DFT results

- delta-WN in P-6m2: DFT-r2SCAN DOS within ~0.4 eV of EF 0.499 states/eV per atom
- monoclinic ordered TiTa0.5Nb0.5C2 in P2/m, neutral Ti vacancy (V_Ti) (site 2 of 2), supercell of 32 atoms: AM05 DOS within ~0.4 eV of EF 0.275 states/eV per atom
- rocksalt ZrN in Fm-3m, neutral N self-interstitial (N_i), supercell of 32 atoms: DFT-PBE DOS within ~0.4 eV of EF 0.310 states/eV per atom
- face-centered tetragonal In, neutral N interstitial defect (N_i), supercell of 27 atoms: DFT-PBE DOS within ~0.4 eV of EF 0.457 states/eV per atom
- Nb2FeNiS2 in Pm: WC (remark: doubtful) DOS within ~0.4 eV of EF 0.433 states/eV per atom
- B20 NiSi in P213: DFT-r2SCAN DOS within ~0.4 eV of EF 0.326 states/eV per atom
- hexagonal HfN in P63/mmc, neutral N vacancy (V_N), -3% biaxial strain in the (0001) plane, 36-atom supercell: DFT-PBE DOS within ~0.4 eV of EF 0.305 states/eV per atom
- 3R-CaSi2 in R-3m, neutral Si vacancy (V_Si), -1.2% biaxial strain in the (0001) plane, 48-atom supercell: DFT-r2SCAN (remark: doubtful: the average over energy may be far from the value at the Fermi level itself, and can even change the other way) DOS within ~0.4 eV of EF 0.232 states/eV per atom
- Zr2CS MAX phase in P63/mmc, neutral C vacancy, 32-atom cell: DFT-PBEsol DOS within ~0.4 eV of EF 0.333 states/eV per atom
- face-centered cubic Pt, Cu substitutional (Cu_Pt), substitution level 1/27: DFT-r2SCAN DOS within ~0.4 eV of EF 1.353 states/eV per atom
- Mg3Al in P63/mmc: DFT-PBEsol (remark: doubtful) DOS within ~0.4 eV of EF 0.445 states/eV per atom, ΔE_mix vs. P63/mmc Mg and P63/mmc Al 7.398 meV per atom
- orthorhombic ordered NbAs0.5P0.5 in Imm2: r2SCAN+SOC DOS within ~0.4 eV of EF 0.246 states/eV per atom
- hexagonal CaMg4Hf in P-6m2: DFT-r2SCAN DOS within ~0.4 eV of EF 0.877 states/eV per atom
- hexagonal Cr3Ge2 in P-6m2, Ga substituting for Ge (Ga_Ge) (3-fold site), substitution level 1/12: DFT-r2SCAN DOS within ~0.4 eV of EF 0.671 states/eV per atom
- hexagonal TaMo3S8 in P-6m2, neutral H interstitial defect (H_i), supercell of 36 atoms: optB86b-vdW DOS within ~0.4 eV of EF 0.295 states/eV per atom
- rhombohedral TaNbCN in R3m, Ti substituting for Nb (Ti_Nb), substitution level 1/7: DFT-PBE DOS within ~0.4 eV of EF 0.321 states/eV per atom